Compound & System & Method & Remark & Coverage-induced shift of the transition-state energy from its clean-surface value, both relative to the gas phase [eV] \\
\hline
reaction Si3H8* → SiH3SiH2SiH2* + H* on Si-terminated MnP-type RhSi(011) (axes b < a < c) precovered with 4.4 CH2CHCH2 per nm² & lateral cell area: 1.58 nm² & r2SCAN+rVV10//rev-vdW-DF2 & the same calculation in rev-vdW-DF2 missed its lab check on clean surfaces' barriers; the layer rearranges into a higher form than its reference, and a lower one may exist; the clean surface was searched harder than the layer; it binds differently on the clean surface & 2.42 \\
reaction Rh(Me-amd)(CO)2* + O* → Rh(CH3NC(CH3)NCH2)(CO)2* + OH* on Rh(111) precovered with 10.2 O per nm² & 1.57 nm² cell, Me-amd: N,N'-dimethylacetamidinate & rev-vdW-DF2 & this method missed its lab check on clean surfaces' barriers; the barrier may be too high, as the path starts above the reactants' lowest state; the clean surface's cell may differ in width; it binds differently on the clean surface & 2.72 \\
O$_2$ dissociation (O$_2$* → 2 O*) on Ir(111) with 1.9 preadsorbed Cp ligands per nm² & lateral cell area: 1.61 nm² & rev-vdW-DF2 & this method missed its lab check on clean surfaces' barriers; the layer has a lower arrangement that the search missed; the clean surface's cell may differ in width & -0.17 \\
reaction SiH3CH3* → CH3* + SiH3* on Ni-terminated δ-Ni2Si(100) (axes b < a < c) precovered with 2.9 PF3 per nm² & lateral cell area: 1.05 nm² & r2SCAN+rVV10//rev-vdW-DF2 & the same calculation in rev-vdW-DF2 missed its lab check on clean surfaces' barriers; the barrier may be too high, as the path starts above the reactants' lowest state; the layer rearranges into a higher form than its reference, and a lower one may exist; the clean surface's value is doubtful & 0.65 \\